rhombohedral F6 Pt1 Zn1 [R-3], in the NiPtF6 lattice / PET-OMat-S (machine-learned potential) / stiffness matrix element C44: 38.95 GPa
tetragonal F3 Li2 Na1 [I4/mmm] / SevenNet-l3i5 (machine-learned potential) / stiffness matrix element C44: 31.81 GPa